{"compound": "Ti₄PdAg", "space_group": "P4/mmm, #123", "method": "DFT-r2SCAN", "field gradient Vzz (Pd) [×10²¹ V/m²]": -3.93, "field gradient's asymmetry (Pd)": 0.00, "quadrupole coupling size (Pd) [MHz]": 62.7, "highest NQR line (Pd) [MHz]": 18.8, "field gradient Vzz (Ag) [×10²¹ V/m²]": -5.03, "field gradient's asymmetry (Ag)": 0.00}